Calculated properties

clean Cu(111), ordered monolayer of the alcohol C4H10O (R-OH → RO* + ½ H2, R = butyl), surface density 5.21 molecules per nm², 2 in each cell by optB88-vdW on rev-vdW-DF2 geometries (remark: not checked against measurements) -> reaction energy per molecule (from the uncoated surface and the gas, negative if favourable) -0.60 eV